Relaxed structures from a DFT study of Co on Zn's site in Zn2SnO4 (P4122)

They can include metastable forms and reference structures, such as a clean host or a free molecule. Learned potentials proposed many of the starting structures, and made any amorphous part.

A periodic cell (CoO64Sn16Zn31, net moment 1 μB), relaxed in HSE06 with forces of up to 0.11 eV/Å left:
112
Lattice="6.133 6.133 -8.6148 6.133 -6.133 -8.6148 -6.133 6.133 -8.6148" pbc="T T T"
Zn 4.763 6.139 -23.716
O 4.543 3.205 -21.633
O 4.561 6.065 -21.598
Zn 6.131 4.754 -21.541
O 7.714 3.205 -21.447
O 2.925 4.543 -19.477
Sn 7.57 3.073 -19.387
O 6.203 4.565 -19.437
O 2.928 1.59 -19.289
O 6.206 1.575 -19.334
O 9.059 1.594 -19.295
O 2.931 7.708 -19.289
Zn 4.577 4.577 -18.307
O 1.589 0.051 -17.29
O 7.727 0.078 -17.282
O 1.535 2.887 -17.313
O 7.706 2.933 -17.328
O 1.574 6.196 -17.278
O 1.582 9.052 -17.324
O 4.574 0.072 -17.182
O 10.748 0.136 -17.201
Sn 3.063 1.421 -17.23
Zn 6.139 1.382 -17.231
Co 0.006 1.479 -17.236
Sn 9.207 1.46 -17.238
O 4.561 6.204 -17.18
Zn 0.003 7.519 -17.228
Sn 3.066 7.569 -17.228
O 4.522 2.932 -17.139
Zn 1.543 4.57 -16.151
Zn 1.553 10.712 -16.161
O -0.068 1.587 -15.19
O 3.202 1.579 -15.172
O 9.339 1.586 -15.174
O 3.202 7.713 -15.169
Zn 4.75 -0.003 -15.077
O 6.058 1.574 -15.131
Sn -1.455 3.079 -15.082
Sn 4.685 3.064 -15.083
Zn -1.396 6.14 -15.075
Zn 4.746 6.131 -15.075
O -0.078 7.71 -15.126
Sn -1.445 9.204 -15.078
O 3.203 -1.592 -14.984
O 9.336 -1.578 -14.988
O 3.194 4.543 -14.985
O -0.083 4.566 -15.027
O 6.054 4.558 -15.029
O -0.075 10.695 -15.03
Zn 1.548 1.556 -14.019
Zn 7.689 1.553 -14.004
Zn 1.551 7.687 -13.999
O 4.546 -2.935 -13.013
O 4.558 -0.077 -12.973
O -1.585 3.2 -13.024
O 4.546 3.2 -13.022
O -1.577 6.062 -12.969
O 4.56 6.059 -12.969
Sn 3.061 -1.441 -12.928
Zn 6.131 -1.387 -12.922
Sn 9.2 -1.439 -12.927
O 1.569 -0.067 -12.886
O 7.705 -0.076 -12.876
Sn -3.069 4.694 -12.917
Sn 3.066 4.69 -12.924
Zn 6.132 4.744 -12.923
Zn -0.003 4.751 -12.924
O 1.573 6.059 -12.875
O 7.714 -2.936 -12.827
O 1.583 3.2 -12.835
O 7.719 3.199 -12.83
Zn -1.554 1.554 -11.848
Zn 4.579 1.555 -11.849
Zn -1.557 7.69 -11.844
Zn 4.577 7.685 -11.837
O 2.924 -1.575 -10.869
O -3.198 4.533 -10.862
O 2.936 4.552 -10.863
Sn 7.575 -3.073 -10.771
O 6.207 -1.581 -10.818
Zn 1.388 0.005 -10.774
Zn 7.517 -0.007 -10.768
Sn 1.444 3.07 -10.774
Sn 7.578 3.057 -10.77
O 0.077 4.563 -10.82
O 6.207 4.55 -10.821
Zn 1.392 6.136 -10.771
O 6.19 -4.563 -10.665
O 0.076 1.576 -10.723
O 2.931 1.59 -10.678
O 6.208 1.566 -10.721
Zn 4.572 -1.537 -9.697
Zn -1.552 4.575 -9.69
Zn 4.589 4.607 -9.683
O 1.576 0.08 -8.667
O 1.581 2.936 -8.713
O 4.559 0.089 -8.568
Zn -0.001 1.386 -8.618
Sn 3.065 1.455 -8.617
O 4.513 -3.161 -8.52
O -1.587 2.926 -8.521
O 4.542 2.95 -8.522
Zn 1.55 -1.55 -7.543
Zn 1.553 4.583 -7.541
O 3.199 1.591 -6.556
O -0.075 1.57 -6.509
Sn -1.443 3.062 -6.461
O 3.192 -1.574 -6.361
O -0.074 4.556 -6.412
Zn 1.553 1.547 -5.382
O 1.567 -0.072 -4.24
Zn 1.368 -0.01 -2.121

A periodic cell (CoO64Sn16Zn31, net moment 3 μB), relaxed in HSE06:
112
Lattice="6.133 6.133 -8.6148 6.133 -6.133 -8.6148 -6.133 6.133 -8.6148" pbc="T T T"
Zn 4.751 6.134 -23.701
O 4.547 3.205 -21.635
O 4.56 6.063 -21.594
Zn 6.133 4.751 -21.54
O 7.718 3.204 -21.446
O 2.932 4.55 -19.48
Sn 7.574 3.067 -19.385
O 6.208 4.561 -19.435
O 2.931 1.589 -19.292
O 6.205 1.575 -19.337
O 9.062 1.587 -19.292
O 2.929 7.718 -19.29
Zn 4.58 4.58 -18.307
O 1.564 0.082 -17.284
O 7.704 0.075 -17.282
O 1.585 2.926 -17.326
O 7.718 2.929 -17.325
O 1.573 6.206 -17.28
O 1.583 9.063 -17.325
O 4.56 0.076 -17.183
O 10.699 0.081 -17.183
Sn 3.066 1.44 -17.232
Zn 6.133 1.387 -17.232
Sn 9.2 1.44 -17.233
O 4.559 6.208 -17.181
Sn 3.065 7.575 -17.231
O 4.543 2.934 -17.138
Zn 1.549 4.579 -16.154
Zn 7.683 4.579 -16.155
O 3.201 1.585 -15.172
O 9.335 1.584 -15.171
O 3.201 7.72 -15.171
Zn 4.747 0.002 -15.078
O -0.07 1.582 -15.137
O 6.057 1.576 -15.128
Sn -1.451 3.069 -15.076
Sn 4.687 3.068 -15.078
Zn -1.391 6.136 -15.077
Zn 4.746 6.134 -15.076
O -0.076 7.708 -15.127
Sn -1.444 9.201 -15.079
O 3.199 -1.584 -14.987
O 9.333 -1.584 -14.985
O 3.197 4.547 -14.984
O -0.082 4.561 -15.03
O 6.056 4.561 -15.027
O -0.076 10.695 -15.031
Zn 1.554 1.557 -14.002
Zn 7.685 1.556 -14
Zn 1.552 7.688 -14
O 4.545 -2.93 -13.017
O 4.558 -0.074 -12.974
O -1.59 3.204 -13.018
O 4.545 3.202 -13.017
O -1.577 6.061 -12.973
O 4.558 6.061 -12.971
Sn 3.065 -1.44 -12.928
Zn 6.132 -1.385 -12.923
Sn 9.198 -1.438 -12.926
O 1.573 -0.071 -12.877
O 7.705 -0.072 -12.876
Zn -0.003 4.749 -12.925
Sn 3.066 4.692 -12.925
Zn 6.13 4.747 -12.923
O 1.572 6.059 -12.876
O 7.718 -2.929 -12.833
O 1.584 3.203 -12.831
O 7.715 3.204 -12.83
Zn -1.555 1.555 -11.848
Zn 4.58 1.554 -11.848
Zn -1.555 7.69 -11.849
O 2.93 -1.584 -10.866
O -3.204 4.546 -10.86
O 2.929 4.55 -10.864
Sn 7.58 -3.064 -10.775
O 6.209 -1.574 -10.819
Zn 1.388 0.001 -10.771
Zn 7.518 -0.001 -10.77
Sn 1.442 3.066 -10.769
Sn 7.574 3.067 -10.771
O 0.074 4.559 -10.821
O 6.203 4.559 -10.818
Zn 1.384 6.134 -10.772
O 6.2 -4.551 -10.713
O 0.074 1.573 -10.722
O 2.931 1.587 -10.678
O 6.208 1.573 -10.721
Zn 4.58 -1.555 -9.694
Zn -1.554 4.581 -9.693
Zn 4.577 4.585 -9.688
O 1.573 0.075 -8.666
O 1.583 2.932 -8.71
Co 6.134 -4.696 -8.615
O 4.558 0.075 -8.569
Zn -0.001 1.387 -8.617
Sn 3.065 1.445 -8.618
Zn 6.133 1.385 -8.615
O 4.548 -3.208 -8.524
O -1.588 2.932 -8.523
O 4.545 2.934 -8.524
Zn -4.582 4.586 -7.546
Zn 1.552 4.581 -7.541
O 3.2 1.585 -6.558
O -0.077 1.575 -6.511
Sn -1.445 3.07 -6.463
O 3.198 -1.584 -6.366
O -0.076 4.562 -6.414
Zn 1.552 1.553 -5.385
Sn 3.062 -1.438 -4.303
O 1.568 -0.071 -4.252
Zn -1.556 1.557 -3.232
Zn 1.371 0 -2.142

A periodic cell (CoO64Sn16Zn31, net moment 1 μB), relaxed in DD-RSH-CAM with forces of up to 0.15 eV/Å left:
112
Lattice="6.133 6.133 -8.6148 6.133 -6.133 -8.6148 -6.133 6.133 -8.6148" pbc="T T T"
Zn 4.744 6.136 -23.707
O 4.537 3.205 -21.645
O 4.553 6.046 -21.593
Zn 6.132 4.742 -21.541
O 7.723 3.204 -21.436
O 2.928 4.538 -19.489
Sn 7.579 3.071 -19.387
O 6.222 4.558 -19.436
O 2.931 1.599 -19.28
O 6.223 1.582 -19.336
O 9.06 1.599 -19.283
O 2.931 7.719 -19.279
Zn 4.585 4.585 -18.307
O 1.596 0.074 -17.286
O 7.724 0.095 -17.281
O 1.559 2.899 -17.329
O 7.714 2.931 -17.338
O 1.581 6.217 -17.278
O 1.589 9.055 -17.334
O 4.564 0.092 -17.183
O 10.72 0.133 -17.195
Sn 3.066 1.437 -17.231
Zn 6.136 1.395 -17.231
Sn 9.2 1.464 -17.235
O 4.553 6.223 -17.181
Zn 0.003 7.53 -17.229
Sn 3.066 7.581 -17.229
O 4.521 2.934 -17.128
Zn 1.54 4.579 -16.153
O -0.088 1.587 -15.169
O 3.201 1.589 -15.183
O 9.337 1.593 -15.183
O 3.201 7.723 -15.18
Zn 4.738 -0.001 -15.078
O 6.041 1.582 -15.129
Sn -1.462 3.075 -15.081
Sn 4.678 3.065 -15.082
Zn -1.405 6.138 -15.076
Zn 4.736 6.133 -15.075
O -0.095 7.716 -15.126
Sn -1.454 9.203 -15.078
O 3.202 -1.597 -14.973
O 9.333 -1.589 -14.977
O 3.195 4.537 -14.973
O -0.098 4.557 -15.03
O 6.037 4.552 -15.029
O -0.094 10.689 -15.032
Zn 1.544 1.549 -14.013
Zn 7.681 1.549 -14.001
Zn 1.545 7.681 -14
O 4.538 -2.932 -13.026
O 4.551 -0.093 -12.972
O -1.594 3.2 -13.034
O 4.538 3.201 -13.031
O -1.583 6.043 -12.969
O 4.552 6.042 -12.968
Sn 3.062 -1.45 -12.927
Zn 6.131 -1.396 -12.922
Sn 9.2 -1.449 -12.927
O 1.577 -0.086 -12.884
O 7.713 -0.092 -12.877
Zn -0.003 4.739 -12.925
Sn 3.065 4.681 -12.924
Zn 6.131 4.735 -12.922
O 1.579 6.041 -12.877
O 7.724 -2.933 -12.818
O 1.591 3.201 -12.824
O 7.724 3.201 -12.818
Zn -1.548 1.549 -11.848
Zn 4.586 1.549 -11.849
Zn -1.549 7.683 -11.847
Zn 4.582 7.682 -11.841
O 2.926 -1.585 -10.877
O -3.199 4.529 -10.874
O 2.934 4.544 -10.873
Sn 7.588 -3.069 -10.773
O 6.225 -1.585 -10.817
Zn 1.399 0.003 -10.773
Zn 7.529 -0.005 -10.769
Sn 1.452 3.07 -10.773
Sn 7.586 3.061 -10.769
O 6.224 4.549 -10.817
O 0.093 4.555 -10.82
Zn 1.4 6.135 -10.771
O 6.211 -4.551 -10.685
O 0.093 1.582 -10.723
O 2.931 1.597 -10.667
O 6.225 1.576 -10.722
Zn 4.581 -1.538 -9.694
Zn -1.547 4.584 -9.692
Zn 4.59 4.604 -9.685
O 1.582 0.096 -8.665
O 1.59 2.935 -8.723
Co 6.135 -4.661 -8.621
O 4.552 0.103 -8.57
Zn -0.001 1.397 -8.617
Sn 3.065 1.461 -8.617
O 4.512 -3.174 -8.511
O -1.595 2.929 -8.511
O 4.535 2.944 -8.511
Zn 1.544 -1.545 -7.543
Zn -4.585 4.587 -7.545
Zn 1.546 4.588 -7.542
O 3.199 1.596 -6.568
O -0.092 1.579 -6.508
Sn -1.452 3.065 -6.462
O 3.194 -1.585 -6.353
O -0.092 4.551 -6.413
Zn 1.547 1.543 -5.382
Sn 3.064 -1.449 -4.304
O 1.576 -0.09 -4.246
Zn 1.382 -0.007 -2.127

A periodic cell (CoO64Sn16Zn31, charge +2, net moment 3 μB), relaxed in HSE06:
112
Lattice="6.133 6.133 -8.6148 6.133 -6.133 -8.6148 -6.133 6.133 -8.6148" pbc="T T T"
Zn 4.691 6.096 -23.689
O 6.023 4.576 -23.639
O 4.533 3.195 -21.626
O 4.56 6.069 -21.612
Zn 6.125 4.74 -21.526
O 7.712 3.202 -21.434
Zn 4.578 7.673 -20.441
O 2.945 4.551 -19.473
Sn 7.571 3.067 -19.376
O 6.213 4.56 -19.431
O 2.876 1.561 -19.275
O 6.196 1.572 -19.308
O 9.057 1.572 -19.285
O 2.927 7.731 -19.288
Zn 4.598 4.61 -18.299
O 7.702 0.047 -17.277
O 1.55 2.932 -17.305
O 7.782 2.931 -17.318
O 1.57 6.221 -17.286
O 1.589 9.097 -17.324
O 4.49 0.068 -17.185
O 10.766 0.114 -17.233
O 1.382 0.228 -17.187
Zn 6.119 1.358 -17.231
Sn 9.177 1.402 -17.244
Sn 3.073 1.488 -17.22
O 4.557 6.219 -17.175
Sn 3.066 7.587 -17.226
O 4.544 2.943 -17.142
Zn 1.565 4.628 -16.131
Zn 1.517 10.666 -16.098
O -0.01 1.576 -15.35
O 3.208 1.595 -15.177
O 6.065 1.573 -15.15
O 9.387 1.562 -15.193
O 3.197 7.724 -15.165
Zn 4.741 0.001 -15.07
Sn -1.458 3.078 -15.072
Sn 4.71 3.08 -15.075
Zn -1.377 6.14 -15.078
Zn 4.75 6.144 -15.076
O -0.073 7.71 -15.129
Sn -1.455 9.186 -15.074
O 3.182 -1.58 -14.983
O 6.043 -1.569 -15.023
O 9.324 -1.588 -14.987
O -0.08 4.536 -15.036
O 3.211 4.552 -14.98
O 6.067 4.57 -15.027
Zn 1.634 1.55 -13.972
Zn 7.679 1.55 -13.997
Zn 1.553 7.687 -13.997
O 4.547 -2.937 -13.003
O 4.552 -0.075 -12.974
O -1.575 3.175 -13.037
O 4.558 3.208 -13.019
O -1.575 6.049 -12.978
O 4.572 6.066 -12.952
Sn 3.06 -1.444 -12.919
Zn 6.131 -1.38 -12.934
Sn 9.199 -1.444 -12.923
O 1.561 -0.073 -12.888
O 7.711 -0.076 -12.876
Zn 0.005 4.745 -12.921
Sn 3.072 4.693 -12.921
Zn 6.136 4.742 -12.933
O 1.574 6.055 -12.875
O 7.705 -2.95 -12.801
O 1.582 3.193 -12.844
O 7.731 3.204 -12.836
Zn -1.55 7.678 -11.851
Zn 4.514 7.686 -11.861
Zn 4.578 1.556 -11.848
O 2.94 -1.597 -10.859
O 2.934 4.542 -10.864
O -3.212 4.576 -10.862
Sn 7.598 -3.025 -10.755
O 6.218 -1.573 -10.823
Zn 1.381 0.005 -10.767
Zn 7.523 0.028 -10.778
Sn 1.441 3.06 -10.773
Sn 7.577 3.075 -10.769
O 0.07 4.553 -10.827
O 6.236 4.597 -10.814
Zn 1.367 6.121 -10.785
O 0.073 1.571 -10.723
O 2.93 1.58 -10.683
O 6.205 1.59 -10.719
O 6.165 -4.552 -10.491
Zn 4.592 -1.5 -9.744
Zn 4.594 4.541 -9.722
Zn -1.55 4.562 -9.696
O 1.572 0.074 -8.673
O 1.584 2.921 -8.714
Co 6.118 -4.683 -8.603
O 4.712 -3.334 -8.562
O 4.56 0.059 -8.564
Zn -0.001 1.392 -8.615
Sn 3.065 1.436 -8.624
Zn 6.129 1.394 -8.618
O -1.589 2.938 -8.519
O 4.547 2.93 -8.523
Zn 1.543 -1.537 -7.551
Zn 1.53 4.542 -7.537
O 3.203 1.575 -6.561
O -0.078 1.581 -6.511
Sn -1.451 3.065 -6.46
O 3.207 -1.608 -6.391
Zn 1.551 1.557 -5.408
Sn 3.067 -1.445 -4.318
O 1.575 -0.063 -4.262
Zn 1.421 0.003 -2.211

A periodic cell (CoO64Sn16Zn31, charge +2, net moment 1 μB), relaxed in HSE06:
112
Lattice="6.133 6.133 -8.6148 6.133 -6.133 -8.6148 -6.133 6.133 -8.6148" pbc="T T T"
Zn 4.723 6.121 -23.661
O 6.032 4.578 -23.633
O 4.532 3.197 -21.622
O 4.56 6.068 -21.591
Zn 6.127 4.741 -21.52
O 7.711 3.203 -21.433
Zn 4.581 7.68 -20.435
O 2.923 4.529 -19.461
Sn 7.569 3.071 -19.376
O 6.208 4.562 -19.425
O 2.879 1.566 -19.27
O 6.2 1.572 -19.299
O 9.061 1.581 -19.284
O 2.924 7.718 -19.286
Zn 4.588 4.6 -18.3
O 7.754 0.055 -17.274
O 1.417 2.82 -17.288
O 7.778 2.94 -17.317
O 1.568 6.2 -17.284
O 1.586 9.088 -17.325
O 4.51 0.054 -17.187
O 1.381 0.218 -17.231
O 10.882 0.214 -17.224
Zn 6.131 1.348 -17.232
Sn 3.061 1.437 -17.22
Sn 9.204 1.439 -17.244
O 4.554 6.212 -17.178
Sn 3.062 7.577 -17.224
O 4.488 2.936 -17.145
Zn 1.54 4.624 -16.114
Zn 1.514 10.684 -16.117
O -0.024 1.577 -15.346
O 3.202 1.581 -15.179
O 6.063 1.572 -15.163
O 9.382 1.568 -15.193
O 3.195 7.719 -15.166
Zn 4.745 -0.005 -15.069
Sn -1.451 3.077 -15.068
Sn 4.695 3.072 -15.086
Zn -1.384 6.146 -15.073
Zn 4.747 6.14 -15.082
O -0.074 7.713 -15.129
Sn -1.45 9.195 -15.072
O 3.18 -1.582 -14.99
O 9.341 -1.569 -14.988
O -0.085 4.547 -15.024
O 3.192 4.541 -14.987
O 6.056 4.562 -15.037
Zn 7.68 1.548 -14.006
Zn 1.611 1.551 -13.988
Zn 1.552 7.688 -13.996
O 4.545 -2.938 -13.008
O 4.553 -0.076 -12.976
O -1.574 3.179 -13.031
O 4.554 3.203 -13.028
O -1.577 6.054 -12.971
O 4.571 6.063 -12.961
Sn 3.058 -1.442 -12.925
Zn 6.128 -1.381 -12.938
Sn 9.198 -1.444 -12.92
O 1.561 -0.069 -12.888
O 7.708 -0.079 -12.877
Sn 3.073 4.69 -12.923
Zn 6.136 4.739 -12.942
Zn 0.004 4.751 -12.912
O 1.578 6.056 -12.871
O 7.704 -2.953 -12.817
O 1.585 3.195 -12.84
O 7.73 3.199 -12.84
Zn 4.579 1.556 -11.851
Zn 4.516 7.684 -11.862
Zn -1.549 7.68 -11.842
O 2.938 -1.592 -10.861
O -3.21 4.566 -10.86
O 2.952 4.552 -10.858
Sn 7.582 -3.055 -10.779
O 6.216 -1.584 -10.824
Zn 1.382 0.008 -10.767
Zn 7.518 0.016 -10.776
Sn 1.45 3.066 -10.77
Sn 7.579 3.066 -10.775
O 0.083 4.561 -10.82
O 6.233 4.582 -10.826
Zn 1.385 6.129 -10.778
O 0.078 1.578 -10.719
O 2.936 1.586 -10.681
O 6.205 1.582 -10.718
O 6.151 -4.553 -10.501
Zn 4.59 -1.5 -9.74
Zn -1.545 4.549 -9.701
Zn 4.618 4.558 -9.726
O 1.577 0.081 -8.671
O 1.588 2.929 -8.712
Co 6.134 -4.636 -8.617
O 4.715 -3.313 -8.558
O 4.562 0.068 -8.564
Zn -0.002 1.391 -8.616
Sn 3.069 1.447 -8.622
Zn 6.132 1.395 -8.617
O -1.591 2.929 -8.522
O 4.548 2.955 -8.522
Zn 1.543 -1.53 -7.548
Zn 1.542 4.55 -7.533
O 3.205 1.584 -6.561
O -0.08 1.577 -6.514
Sn -1.452 3.064 -6.463
O 3.208 -1.603 -6.387
O -0.085 4.56 -6.413
Zn 1.549 1.547 -5.413
Sn 3.066 -1.445 -4.313
O 1.572 -0.065 -4.255
Zn 1.408 -0.007 -2.189

A periodic cell (CoO64Sn16Zn31, charge +1, net moment 4 μB), relaxed in HSE06:
112
Lattice="6.133 6.133 -8.6148 6.133 -6.133 -8.6148 -6.133 6.133 -8.6148" pbc="T T T"
Zn 4.728 6.124 -23.687
O 6.043 4.573 -23.647
O 4.54 3.201 -21.63
O 4.56 6.068 -21.601
Zn 6.13 4.746 -21.536
O 7.712 3.205 -21.442
Zn 4.578 7.684 -20.451
O 2.934 4.546 -19.474
Sn 7.567 3.07 -19.383
O 6.205 4.564 -19.435
O 2.9 1.572 -19.281
O 6.199 1.573 -19.321
O 9.057 1.585 -19.29
O 2.928 7.719 -19.289
Zn 4.587 4.592 -18.302
O 7.722 0.064 -17.279
O 1.531 2.893 -17.31
O 7.735 2.936 -17.323
O 1.573 6.204 -17.282
O 1.585 9.071 -17.324
O 1.504 0.127 -17.232
O 4.542 0.064 -17.183
O 10.76 0.127 -17.23
Sn 3.076 1.443 -17.224
Zn 6.132 1.366 -17.231
Sn 9.188 1.443 -17.238
O 4.558 6.21 -17.178
Sn 3.065 7.577 -17.227
O 4.529 2.936 -17.139
Zn 1.552 4.597 -16.14
Zn 1.542 10.697 -16.14
O -0.039 1.586 -15.257
O 3.207 1.585 -15.173
O 9.364 1.572 -15.181
O 3.201 7.717 -15.167
Zn 4.749 -0.002 -15.07
O 6.064 1.574 -15.141
Sn -1.458 3.083 -15.077
Sn 4.697 3.071 -15.079
Zn -1.387 6.143 -15.075
Zn 4.748 6.138 -15.076
O -0.075 7.712 -15.127
Sn -1.447 9.199 -15.077
O 3.196 -1.584 -14.984
O 9.335 -1.577 -14.989
O 3.2 4.545 -14.984
O -0.081 4.554 -15.03
O 6.059 4.564 -15.027
Zn 1.583 1.553 -13.998
Zn 7.686 1.552 -14.001
Zn 1.553 7.688 -13.999
O 4.549 -2.936 -13.007
O 4.556 -0.075 -12.973
O -1.582 3.192 -13.029
O 4.552 3.205 -13.02
O -1.578 6.057 -12.972
O 4.564 6.063 -12.961
Sn 3.063 -1.443 -12.925
Zn 6.13 -1.382 -12.926
Sn 9.201 -1.442 -12.925
O 1.567 -0.071 -12.887
O 7.709 -0.076 -12.875
Sn 3.068 4.691 -12.923
Zn 6.134 4.746 -12.927
Zn 0.001 4.751 -12.921
O 1.575 6.058 -12.875
O 7.712 -2.941 -12.819
O 1.582 3.197 -12.84
O 7.723 3.201 -12.833
Zn 4.578 1.555 -11.848
Zn -1.556 7.685 -11.846
Zn 4.548 7.686 -11.849
O 2.93 -1.587 -10.864
O 2.935 4.549 -10.864
O -3.204 4.557 -10.858
Sn 7.588 -3.05 -10.771
O 6.212 -1.579 -10.818
Zn 1.383 0.005 -10.772
Zn 7.517 0.009 -10.772
Sn 1.444 3.065 -10.774
Sn 7.578 3.066 -10.771
O 0.076 4.559 -10.824
O 6.221 4.573 -10.815
Zn 1.381 6.131 -10.777
O 0.074 1.575 -10.722
O 2.93 1.584 -10.68
O 6.206 1.579 -10.72
O 6.17 -4.547 -10.59
Zn 4.579 -1.536 -9.707
Zn -1.546 4.564 -9.693
Zn 4.588 4.564 -9.708
O 1.573 0.078 -8.67
O 1.584 2.929 -8.714
Co 6.132 -4.703 -8.616
O 4.558 0.071 -8.565
Zn -0.001 1.388 -8.616
Sn 3.066 1.444 -8.62
Zn 6.132 1.387 -8.616
O 4.6 -3.24 -8.538
O -1.586 2.93 -8.519
O 4.546 2.938 -8.523
Zn 1.544 -1.541 -7.545
Zn 1.544 4.564 -7.539
O 3.202 1.585 -6.559
O -0.076 1.576 -6.511
Sn -1.446 3.066 -6.458
O 3.197 -1.587 -6.373
O -0.078 4.559 -6.409
Zn 1.552 1.551 -5.396
Sn 3.063 -1.441 -4.307
O 1.57 -0.065 -4.247
Zn 1.403 -0.009 -2.16

A periodic cell (CoO64Sn16Zn31, charge +2, net moment 1 μB), relaxed in DD-RSH-CAM with forces of up to 0.15 eV/Å left:
112
Lattice="6.133 6.133 -8.6148 6.133 -6.133 -8.6148 -6.133 6.133 -8.6148" pbc="T T T"
O 6.015 4.568 -23.632
Zn 4.716 6.125 -23.65
O 4.527 3.199 -21.632
O 4.55 6.049 -21.586
Zn 6.128 4.732 -21.519
O 7.716 3.202 -21.423
Zn 4.588 7.675 -20.435
O 2.923 4.526 -19.472
Sn 7.577 3.075 -19.377
O 6.225 4.556 -19.426
O 2.884 1.578 -19.261
O 6.221 1.579 -19.299
O 9.062 1.591 -19.269
O 2.926 7.724 -19.278
Zn 4.594 4.612 -18.302
O 7.764 0.076 -17.271
O 1.448 2.833 -17.307
O 7.776 2.944 -17.327
O 1.576 6.22 -17.279
O 1.589 9.083 -17.334
O 4.5 0.075 -17.191
O 1.413 0.207 -17.237
O 10.851 0.205 -17.223
Zn 6.131 1.355 -17.231
Sn 3.066 1.463 -17.224
Sn 9.199 1.464 -17.237
O 4.547 6.232 -17.178
Sn 3.062 7.589 -17.228
O 4.489 2.945 -17.136
Zn 1.535 4.642 -16.106
Zn 1.51 10.662 -16.098
O -0.047 1.575 -15.305
O 3.202 1.591 -15.193
O 6.043 1.579 -15.163
O 9.379 1.577 -15.2
O 3.195 7.728 -15.179
Zn 4.73 -0.004 -15.07
Sn -1.459 3.078 -15.068
Sn 4.687 3.074 -15.086
Zn -1.397 6.145 -15.074
Zn 4.738 6.141 -15.081
O -0.092 7.719 -15.127
Sn -1.46 9.195 -15.071
O 3.182 -1.59 -14.976
O 9.342 -1.573 -14.975
O -0.1 4.543 -15.023
O 3.193 4.537 -14.977
O 6.039 4.556 -15.036
Zn 1.617 1.544 -13.98
Zn 7.669 1.543 -14.002
Zn 1.546 7.681 -13.997
O 4.537 -2.938 -13.019
O 4.545 -0.092 -12.977
O -1.58 3.181 -13.04
O 4.548 3.202 -13.04
O -1.585 6.037 -12.97
O 4.559 6.045 -12.962
Sn 3.059 -1.454 -12.922
Sn 9.196 -1.456 -12.917
Zn 6.128 -1.39 -12.938
O 1.572 -0.088 -12.885
O 7.715 -0.095 -12.878
Zn 0.003 4.743 -12.909
Sn 3.072 4.679 -12.926
Zn 6.136 4.732 -12.943
O 1.586 6.041 -12.871
O 7.71 -2.952 -12.808
O 1.594 3.195 -12.828
O 7.736 3.199 -12.829
Zn 4.586 1.549 -11.852
Zn 4.514 7.677 -11.867
Zn -1.538 7.676 -11.845
O 2.938 -1.596 -10.871
O 2.949 4.543 -10.872
O -3.212 4.56 -10.872
Sn 7.589 -3.053 -10.781
O 6.231 -1.589 -10.825
Zn 1.393 0.009 -10.766
Zn 7.528 0.013 -10.774
Sn 1.456 3.065 -10.769
Sn 7.592 3.062 -10.775
O 0.101 4.556 -10.817
O 6.249 4.568 -10.829
Zn 1.4 6.129 -10.777
O 0.094 1.584 -10.719
O 2.936 1.594 -10.671
O 6.223 1.587 -10.721
O 6.178 -4.556 -10.542
Zn 4.595 -1.49 -9.742
Zn 4.621 4.527 -9.749
Zn -1.542 4.557 -9.701
O 1.583 0.098 -8.669
O 1.596 2.933 -8.721
Co 6.132 -4.636 -8.617
O 4.553 0.088 -8.568
Zn -0.001 1.401 -8.617
Zn 6.132 1.403 -8.617
Sn 3.067 1.456 -8.623
O 4.685 -3.299 -8.543
O -1.598 2.931 -8.51
O 4.542 2.949 -8.512
Zn 1.537 -1.522 -7.545
Zn 1.54 4.558 -7.531
O 3.205 1.59 -6.572
O -0.097 1.585 -6.514
Sn -1.457 3.067 -6.462
O 3.208 -1.608 -6.375
O -0.102 4.557 -6.416
Zn 1.543 1.542 -5.413
Sn 3.067 -1.456 -4.314
O 1.581 -0.083 -4.261
Zn 1.415 -0.008 -2.197
